{"compound": "palladium", "system": "(001)-oriented surface, 21.3 Å film", "method": "DFT (PBEsol)", "mean distance to the nearest neighbour [Å]": 2.734, "distance between the film's outermost nuclei [Å]": 19.33, "shortest distance between two atoms [Å]": 2.721}
{"compound": "Ti₂GaSi", "space_group": "Pmc2₁", "system": "(010)-oriented surface, 15.3 Å film", "method": "DFT (PBE)", "mean distance to the nearest neighbour [Å]": 2.551, "distance between the film's outermost nuclei [Å]": 14.98, "shortest distance between two atoms [Å]": 2.477}
{"compound": "Cd₃HgZnTe₅", "space_group": "Cm", "system": "(010)-oriented surface, 4.5 Å film", "method": "DFT (PBEsol)", "mean distance to the nearest neighbour [Å]": 2.672, "distance between the film's outermost nuclei [Å]": 2.974, "shortest distance between two atoms [Å]": 2.552}
{"compound": "LiBSe₂", "space_group": "P3m1", "system": "(112̄0)-oriented surface, 8.8 Å film", "method": "DFT (LDA)", "mean distance to the nearest neighbour [Å]": 2.085, "distance between the film's outermost nuclei [Å]": 8.924, "shortest distance between two atoms [Å]": 1.874}